{"compound": "CuPt-ordered GaAlAs₂", "system": "-0.75% strain applied along the [0001] axis", "method": "DFT (PBEsol)", "direction-averaged hole mass mh (harmonic mean) [m0]": 0.180, "energy difference ΔE with respect to the unstrained lattice [meV per atom]": 0.513, "uniaxial stress σ (positive in tension) [GPa]": -0.944}